Simulation summary

* Ga2Al2PSb3 (R3m, No. 160), neutral V_P, 32-atom host supercell: GGA-PBEsol density of states within about 0.4 eV of the Fermi energy 0.154 states/eV per atom
* BaSrZr2O6 (Cmcm): r²SCAN (remark: doubtful) orientationally averaged effective hole mass (harmonic average) 2.076 mₑ
* Si2CGe (P3m1, No. 156), (11-20) slab, d_slab = 6.8 Å: DFT-LDA (remark: doubtful: it includes the strain energy of another functional's geometry) surface energy γ 0.56 J/m^2
* zinc-blende Si0.5Ge0.5 (F-43m, No. 216), (110) slab, 3.9 Å slab, dangling bonds saturated with H: PBE0@PBE calculated smallest direct gap 3.537 eV